Calculated properties

Within DFT (PBEsol), Ag₂HgGeSe₄ [I4̄] is found to have a frequency of the lowest Γ-point optical mode (negative values denote imaginary frequencies) of 15.08 1/cm. MoPt2Au [P4/mmm] was studied in SevenNet-l3i5 (machine-learned potential), where its frequency of the lowest Γ-point optical mode (negative values denote imaginary frequencies) equals 45.57 1/cm.